Simulation summary

hybrid DFT (HSE06) predicts that Gd3Ga5O12 (Ia-3d) has a computed lowest direct bandgap of 5.17 eV and a computed band-gap energy (incl. SOC) of 5.14 eV. Experimentally, it has a band gap of 5.7 eV (garnet, 298 K). DFT (r2SCAN) gives CsSrP (P4/nmm) a computed lowest direct bandgap of 1.79 eV. QSGW with the vertex predicts that RbZnScTe3 (Cmcm) has a bandgap Eg (QSGW + vertex) of 2.09 eV and a smallest direct gap in vertex-corrected quasiparticle self-consistent GW of 2.11 eV. DFT (r2SCAN) gives HgGe2O5 (P-1) a ΔHf of -1.4 eV atom⁻¹. DFT (r2SCAN) gives the (102) Dy5Zn3 surface (I4/mcm, #140) a surface energy of 1.1 J m-2. DFT (r2SCAN) gives CaAgP (P63/mmc, #194) a computed energy gap of 0.4 eV. DFT (PBEsol) gives LaPtGe (I41md, #109) a mass per unit volume of 10.04 g/cm³, an energy relative to competing phases of 17 meV atom⁻¹ and a density of states at the Fermi energy of 0.61 per eV per atom. DD-r2SCANH with spin-orbit coupling gives fergusonite LuNbO4 (C2/c, #15) a DD-r2SCANH minimum direct gap minus fundamental gap of 0.10 eV.